Ga4Se3Te3 (Cm), (010) surface, 8.1 Å film | WC (remark: doubtful: it includes the strain energy of another functional's geometry) | specific surface energy: 0.39 J m-2
Pt2AuZn3 (P4/mmm), (110) surface, 8.0 Å film | DFT (PBEsol) (remark: doubtful) | DOS within ~0.2 eV of EF: 0.351 states/eV per atom